We ran LDA on a freestanding sheet of MnFeSSe (space group Pmm2) (1 layer) (remark: doubtful) and found that its net spin moment is 0.33 μ_B/atom.